r2SCAN+rVV10 run on bare Ru(0001), reaction MoCl5 → MoCl4* + Cl* at a full inhibitor layer of (dimethylamino)trimethylsilane (bound by SiMe3(NMe2) → SiC5H14N* + ½ H2; 1.9 per nm²), less one molecule per cell,, 1.57 nm² cell (remark: not checked against measurements) finished: TS energy relative to separated reactants = -5.50 eV, activation barrier relative to the adsorbed state = 0.65 eV, change in transition-state energy on inhibition, inhibited minus uninhibited, most favourable site on each surface = 0.32 eV
r2SCAN+rVV10 run on SiMe4 adsorbed on β-Si3N4(0001) with 6.0 OH and 6.0 NH per nm², coverage 0.67 per nm², intact (remark: not checked against measurements; the surface is metastable, as it has a lower form) finished: adsorption energy, defined as E(adsorbate/surface) − E(surface) − E(free adsorbate) = -0.38 eV
optB88-vdW//r2SCAN+rVV10 run on OH-terminated amorphous Al2O3 (7.2 OH nm⁻²), reaction O-H* + MoCp2H2 → O-MoH2(C5H5)* + CpH (MoCp2H2 = bis(cyclopentadienyl)dihydridomolybdenum) at a full inhibitor layer of acetic acid (bound by AcOH + OH* → C2H3O2* + H2O; 5.4 per nm²), less one molecule per cell,, 1.11 nm² cell (remark: not checked against measurements; a higher saddle may lie on the way; an unconfirmed saddle; one patch of a glass that a learned potential made; the reference layer relaxed to a lower form; the slab has a lower form) finished: TS energy relative to separated reactants = 2.87 eV, activation barrier relative to the adsorbed state = 3.85 eV, change in transition-state energy on inhibition, inhibited minus uninhibited, most favourable site on each surface = 2.55 eV
ωB97M-V//ωB97X-D3(BJ) run on addition channel of the gas-phase WOCl4 + H2O reaction leading to W(OH)2Cl4 finished: Eckart transmission coefficient for the highest-energy transition state at 100 °C = 5.5, Eckart transmission coefficient for the highest-energy transition state at 200 °C = 2.6, Eckart transmission coefficient for the highest-energy transition state at 300 °C = 1.9, Eckart transmission coefficient for the highest-energy transition state at 400 °C = 1.6
scalar-relativistic Hartree-Fock run on an isolated pair of neutral F and Ne atoms, lowest electronic state found, relative to the separate atoms (remark: not checked against measurements) finished: pair interaction energy at an interatomic distance of 1.3 Å = 6.875 eV, pair interaction energy at an interatomic distance of 1.4 Å = 4.427 eV, pair interaction energy at an interatomic distance of 1.5 Å = 2.848 eV, pair interaction energy at an interatomic distance of 1.6 Å = 1.829 eV, pair interaction energy at an interatomic distance of 1.8 Å = 0.748 eV, pair interaction energy at an interatomic distance of 2 Å = 0.303 eV
r2SCAN with semicore states run on amorphous InGaZnO4 (cooled at 3 K/ps), O atom (bonded to 1 In, 1 Ga and 2 Zn at 1.88 to 2.29 Å), defect-free, quenched sample 5 (remark: such values missed their lab check; a learned potential made the glass) finished: ¹⁷O QCC (C_Q) = -2.34 MHz
PBEsol ΔSCF on r2SCAN geometries run on bixbyite In2O3 (Ia-3), Mg on In's site, charge -1, on the In site with 6 O at 2.18 Å, atom: O with 3 In at 2.11 to 2.20 Å and 1 Mg at 2.15 Å, 2.1 Å from the defect (remark: such values missed their lab check) finished: O 1s core-level shift relative to the perfect crystal = -0.66 eV
r2SCAN + Boltzmann transport with a constant mean free path run on Ru5Si3 (Pbam), r2SCAN structure, axes c < a < b (remark: this method missed its lab check; the mean Hall coefficient's sign depends on the scattering that is assumed; the bands' parts of the mean Hall coefficient nearly cancel, so unequal scattering could change even its sign; so anisotropic that a polycrystal's value can lie far from the mean) finished: ordinary RH at 295 K (H ∥ a, low-field limit, negative if electron-like) = 0.485 ×10⁻¹⁰ m³/C, 295 K ordinary Hall coeff. (low field, B along b, − for electrons, + for holes) = 1.21 ×10⁻¹⁰ m³/C, low-field ordinary Hall coefficient RH at 295 K for B ∥ c = -0.948 ×10⁻¹⁰ m³/C, directionally averaged low-field Hall coefficient R0 at T = 295 K = 0.248 ×10⁻¹⁰ m³/C
ωB97M-V//ωB97X-D3(BJ) run on gas-phase dissociation BMeCl⁺ → BMe⁺ + Cl (remark: not checked against measurements) finished: ΔE_diss(0 K) = 6.26 eV
ωB97M-V/C-PCM//B3LYP-D4 run on aqueous cleavage of the Sb-O bond of Sb(OH)2-OSb(OH)2 (a cluster model of the native oxide of a III-V compound of Sb) by acid hydrolysis with H3O⁺, 3 further explicit waters, etchant at 1 mol/L, associative path (remark: this method missed its lab check; the change with temperature is unreliable; probably too high, as the hydronium must stay beside the bond) finished: lg(k/s⁻¹) per bond from Eyring theory at 80 °C and c(etchant) = 1 mol/L = 6.1, lg(k/s⁻¹) per bond from Eyring theory at 160 °C and c(etchant) = 1 mol/L = 5.4
r2SCAN on HSE06 geometries run on β-Ga2O3 (No. 12), Mn_Ga, charge 0, spin 2, on the Ga site with 6 O at a mean 2.00 Å, about C1 symmetry, nucleus: Ga with 6 O at 1.90 to 2.13 Å, 3.06 Å from the atom with the most spin (remark: the isotropic part lacks core polarization; in a test radical the isotropic part was over 25% off the all-electron value) finished: isotropic hyperfine parameter a(⁶⁹Ga) = 11.6 MHz, axial hyperfine coupling constant b of ⁶⁹Ga (with A∥ = a + 2b) = 0.67 MHz
transition-state theory on ωB97M-V//r2SCAN+rVV10 run on hydrogen-passivated silicon (001) 2×1 surface at −1.5% strain parallel to the surface, reaction Si3H8(g) + H* → SiH3* + Si2H6(g) (exchange with a surface group; the molecule's Si atom gives one of its own H atoms to the leaving group, and takes the surface's) at a surface Si atom, 2.29 nm² cell (remark: not checked against measurements; a higher saddle may lie on the way) finished: log10 of the number of barrier crossings per second per free site from the gas at 1 Torr, 400 °C = -9.9, log10 of the number of barrier crossings per second per free site from the gas at 1 Torr, 600 °C = -7.2, log10 of the number of barrier crossings per second per free site from the gas at 1 Torr, 800 °C = -5.5, log10 of the number of barrier crossings per second per free site from the gas at 1 Torr, 1000 °C = -4.3, log10 k (s⁻¹) for barrier crossing from the adsorbed state, 400 °C = -2.0, log10 k (s⁻¹) for barrier crossing from the adsorbed state, 600 °C = 1.5
ωB97X-D3(BJ) run on gaseous GeF2(NH2)2⁺, doublet, cation of: diaminodifluorogermane finished: ZPE = 1.506 eV
rev-vdW-DF2 on r2SCAN+rVV10 geometries run on system of one Br atom and an unsupported graphene layer with one vacant C site (remark: barely checked against measurements) finished: BE at the most stable site (vs. gas-phase atom, positive if bound) = 2.69 eV, energy relative to ½ Br2 (at its deepest site) = -1.45 eV
r2SCAN on r2SCAN+rVV10 geometries run on hydroxylated rutile SnO2(110), with 4.7 terminal OH and 4.7 bridging OH per nm², surface O atom (bonded to H and Sn; accepting an H bond from O; level with the surface's top heavy atom; one of 6 alike) finished: atoms-in-molecules (AIM) charge on O in the ground state = -1.27 e, QTAIM charge of O in the presence of the core hole, including the hole's charge = -0.78 e
r2SCAN + a Boltzmann size-effect model run on tetragonal Sc3MgRu2 (No. 123), averaged over orientations, single crystal with fully diffuse surfaces (remark: not checked against measurements; its bulk resistivity comes from a calculation that missed its lab check) finished: thin-film resistivity at 295 K and 5 nm thickness = 25.0 μΩ cm, thin-film resistivity at 295 K and 10 nm thickness = 18.4 μΩ cm, thin-film resistivity at 295 K and 20 nm thickness = 15.0 μΩ cm, thin-film resistivity at 295 K and 50 nm thickness = 13.0 μΩ cm